First-principles data

[ωB97M-V//ωB97X-D3(BJ)] bimolecular gas-phase exchange InF₃ + SiH₂Cl₂ → InHF₂ + SiHCl₂F (remark: not checked against measurements): activation enthalpy at 298 K (from separated reactants, singlet path) = -12.1 kJ/mol
[PW6B95-D3(BJ)//ωB97X-D3(BJ)] the gas-phase protolysis IrF6 + H2O2 → Ir(OOH)F5 + HF (remark: the same calculation in ωB97M-V missed its lab check on activation energies; strong spin-orbit coupling is left out): activation enthalpy at 298 K (from separated reactants, quartet path) = 3.4 kJ/mol
[PW6B95-D3(BJ)//ωB97X-D3(BJ)] the gas-phase silylation WBr5 + SiH2Cl2 → W(SiHCl2)Br4 + HBr (remark: not checked against measurements; strong spin-orbit coupling is left out): activation enthalpy at 298 K (from separated reactants, doublet path) = 98.4 kJ/mol
[PBE0-D3(BJ)//ωB97X-D3(BJ)] gas-phase oxygen transfer Rh(C2H4)2(acac) + N2O → RhO(C2H4)2(acac) + N2, acac: acetylacetonate (remark: the same calculation in ωB97M-V missed its lab check on activation energies; a far lower saddle may exist): activation enthalpy at 298 K (from separated reactants, triplet path) = 188.7 kJ/mol
[PW6B95-D3(BJ)//ωB97X-D3(BJ)] gas-phase insertion Ti(CH3)2Cp2 + SiCl2 → Ti(SiCl2CH3)(CH3)Cp2 (remark: the same calculation in ωB97M-V missed its lab check on activation energies): activation enthalpy at 298 K (from separated reactants, singlet path) = -22.0 kJ/mol
[PBE0-D3(BJ)//ωB97X-D3(BJ)] gas-phase reaction Hf(N(CH3)2)3Cp + cyclo[NHSiH2NHSiH2] → Hf(NHSiH2NHSiH2(cyclo[CHCHCHCHCH]))(N(CH3)2)3, second reactant: a molecular model of a silazane ring of two Si; surface modeled: silicon nitride (remark: not checked against measurements; another of the model's groups binds in the highest saddle, which may lie too low; a structure keeps a stray imaginary mode; part of the path wasn't followed, so the barrier may be higher): activation enthalpy at 298 K (from separated reactants, singlet path) = 47.9 kJ/mol
[PW6B95-D3(BJ)//ωB97X-D3(BJ)] gas-phase conversion of WBr₅ to W(CH₃CH₂O)Br₄ via protonolysis by CH₃CH₂OH with release of HBr (remark: the same calculation in ωB97M-V missed its lab check on activation energies; strong spin-orbit coupling is left out): activation enthalpy at 298 K (from separated reactants, doublet path) = -5.9 kJ/mol
[CCSD(T)//ωB97X-D3(BJ)] the gas-phase protolysis WO2ClF + HF → WO2F2 + HCl (remark: the same calculation in ωB97M-V missed its lab check on activation energies; its basis overbinds saddles with such heavy atoms, so the barrier is probably too low): activation enthalpy at 298 K (from separated reactants, singlet path) = 32.5 kJ/mol
[r2SCAN-D4//ωB97X-D3(BJ)] gas-phase protolysis WH2Cp2 + CH3CH2OH → WH(CH3CH2O)Cp2 + H2 (remark: the same calculation in ωB97M-V missed its lab check on activation energies): activation enthalpy at 298 K (from separated reactants, singlet path) = 201.7 kJ/mol
[PW6B95-D3(BJ)//ωB97X-D3(BJ)] gas-phase conversion of BBr₃ to BBr₂PH₂ via protonolysis by PH₃ with release of HBr (remark: the same calculation in ωB97M-V missed its lab check on activation energies): activation enthalpy at 298 K (from separated reactants, singlet path) = 101.2 kJ/mol
[PBE0-D3(BJ)//ωB97X-D3(BJ)] vapor-phase conversion of Pt(PF₃)₃ into Pt(C₂H₅)I(PF₃)₃ via CH₃CH₂I oxidative addition (remark: the same calculation in ωB97M-V missed its lab check on activation energies; backside and radical paths weren't searched): activation enthalpy at 298 K (from separated reactants, singlet path) = 94.4 kJ/mol
[PBE0-D3(BJ)//ωB97X-D3(BJ)] gas-phase conversion of Ti(CH₃)(NH₂)Cl₂ to Ti(CH₃)(NH₂)₂Cl via protonolysis by NH₃ with release of HCl (remark: the same calculation in ωB97M-V missed its lab check on activation energies; the saddle lies below the separated products): activation enthalpy at 298 K (from separated reactants, singlet path) = 50.7 kJ/mol
[ωB97M-V//ωB97X-D3(BJ)] the gas-phase protolysis Ta(CH3)3Cl2 + HCOOH → Ta(HCOO)(CH3)3Cl + HCl (remark: this method missed its lab check on activation energies; the saddle lies below the separated products): activation enthalpy at 298 K (from separated reactants, singlet path) = -4.3 kJ/mol
[PBE0-D3(BJ)//ωB97X-D3(BJ)] gas-phase conversion of SiCl₃F to SiCl₄ via protonolysis by HCl with release of HF (remark: the same calculation in ωB97M-V missed its lab check on activation energies): activation enthalpy at 298 K (from separated reactants, singlet path) = 160.4 kJ/mol
[ωB97M-V//ωB97X-D3(BJ)] gas-phase abstraction reaction of SiH(CH₃)₃ with CF₃ to give SiH(CH₂)(CH₃)₂ and CHF₃ (remark: this method missed its lab check on activation energies): activation enthalpy at 298 K (from separated reactants, doublet path) = 32.7 kJ/mol
[r2SCAN-D4//ωB97X-D3(BJ)] vapor-phase oxidative addition reaction between Ir(acac)(CO)₂ and PH₃ yielding IrH(acac)(PH₂)(CO)₂, acac: acetylacetonate (remark: the same calculation in ωB97M-V missed its lab check on activation energies): activation enthalpy at 298 K (from separated reactants, singlet path) = 74.2 kJ/mol
[r2SCAN-D4//ωB97X-D3(BJ)] vapor-phase conversion of IrH(CO)₃ into IrH₂(CH₃)(CO)₃ via CH₄ oxidative addition (remark: the same calculation in ωB97M-V missed its lab check on activation energies): activation enthalpy at 298 K (from separated reactants, singlet path) = 86.9 kJ/mol
[ωB97M-V//ωB97X-D3(BJ)] gas-phase conversion of Ta(CH₃)Cl₄ to TaCl₅ via protonolysis by HCl with release of CH₄ (remark: this method missed its lab check on activation energies): activation enthalpy at 298 K (from separated reactants, singlet path) = 30.9 kJ/mol
[ωB97M-V//ωB97X-D3(BJ)] gas-phase protolysis Ru(acac)3 + HCl → Ru(acac)2Cl + Hacac, Hacac: acetylacetone (enol), acac: acetylacetonate (remark: this method missed its lab check on activation energies; the saddle lies below the separated products): activation enthalpy at 298 K (from separated reactants, doublet path) = 73.3 kJ/mol
[ωB97M-V//ωB97X-D3(BJ)] gas-phase abstraction Ti(N(CH3)2)2Cl2 + H → Ti(CH3NCH2)(N(CH3)2)Cl2 + H2 (remark: this method missed its lab check on activation energies): activation enthalpy at 298 K (from separated reactants, doublet path) = 17.7 kJ/mol
[PBE0-D3(BJ)//ωB97X-D3(BJ)] vapor-phase conversion of IrH(PF₃)₃ into IrH₂(NH₂)(PF₃)₃ via NH₃ oxidative addition (remark: the same calculation in ωB97M-V missed its lab check on activation energies; the saddle lies below the product; strong spin-orbit coupling is left out): activation enthalpy at 298 K (from separated reactants, singlet path) = 79.7 kJ/mol
[ωB97M-V//ωB97X-D3(BJ)] gas-phase conversion of MoO(CH₃O)Cl₃ to MoO(CH₃O)₂Cl₂ via protonolysis by CH₃OH with release of HCl (remark: this method missed its lab check on activation energies): activation enthalpy at 298 K (from separated reactants, singlet path) = -4.3 kJ/mol
[CCSD(T)//ωB97X-D3(BJ)] the gas-phase abstraction GeCl2 + SiCl3 → GeCl + SiCl4 (remark: the same calculation in ωB97M-V missed its lab check on activation energies; its basis overbinds saddles with such heavy atoms, so the barrier is probably too low): activation enthalpy at 298 K (from separated reactants, doublet path) = -25.4 kJ/mol
[CCSD(T)//ωB97X-D3(BJ)] vapor-phase conversion of IrCl₃ into Ir(NH₂)₂Cl₃ via N₂H₄ oxidative addition (remark: the same calculation in ωB97M-V missed its lab check on activation energies; strong spin-orbit coupling is left out; its basis overbinds saddles with such heavy atoms, so the barrier is probably too low): activation enthalpy at 298 K (from separated reactants, triplet path) = -46.8 kJ/mol
[PW6B95-D3(BJ)//ωB97X-D3(BJ)] the gas-phase abstraction Ti(CH3)2Cp2 + H → Ti(CH2)(CH3)Cp2 + H2 (remark: the same calculation in ωB97M-V missed its lab check on activation energies): activation enthalpy at 298 K (from separated reactants, doublet path) = 9.7 kJ/mol
[PW6B95-D3(BJ)//ωB97X-D3(BJ)] the gas-phase ligand exchange TaH3Cp2 + SiH2Cl2 → TaH2Cp2Cl + SiH3Cl (remark: not checked against measurements; part of the path wasn't followed, so the barrier may be higher): activation enthalpy at 298 K (from separated reactants, singlet path) = 59.0 kJ/mol
[ωB97M-V//ωB97X-D3(BJ)] bimolecular gas-phase exchange WOF₄ + Ga(CH₃)₃ → WO(CH₃)F₃ + Ga(CH₃)₂F (remark: not checked against measurements; a lower saddle may exist): activation enthalpy at 298 K (from separated reactants, singlet path) = 10.6 kJ/mol